{"compound": "calcite-type CdCO₃", "method": "LAK", "elastic constant C33 [GPa]": 115, "elastic constant C44 [GPa]": 36.8, "elastic constant C66 [GPa]": 45.9}
{"compound": "CrB-type YSi", "method": "PBEsol", "formation energy from the elements [eV/atom]": -0.93, "experimental value": "formation enthalpy = -135 kJ/mol (298 K)"}